{"compound": "Cs2TlCl5", "space_group": "I4mm, tetragonal", "system": "(100) face, d_slab = 11.6 Å", "method": "HSE06", "calculated VBM–CBM gap [eV]": 3.6}
{"compound": "W3MoN4", "space_group": "Pmn21", "system": "neutral B interstitial, 32-atom cell", "method": "LAK", "density of electronic states g(E) within roughly 0.4 eV on either side of the Fermi level [states/eV per atom]": 0.392}